Simulation summary

N occupying the oxygen site in underdense a-InGaZnO4 (ρ = 5.24 g cm⁻³) (in place of an O atom that had two Ga neighbors at 1.84 and 1.84 Å and one Zn neighbor at 2.04 Å) was studied in DD-PBE0 (remark: a learned potential made the glass; not checked against measurements, and a related check on crystals missed; one site in one model), where its reaction energy for filling the oxygen vacancy with ½N2 (charge state 0 → -1, Fermi level at the CBM, negative if favorable) equals 0.04 eV and its reaction energy for filling the oxygen vacancy with ½N2 (charge state +2 → -1, Fermi level at the CBM, negative if favorable) equals -1.87 eV.